Calculated properties

Compound	Symmetry	System	Method	Ionization energy [eV]
TiVO4	P21/m	(010) surface, 11.0 Å film	HSE	6.45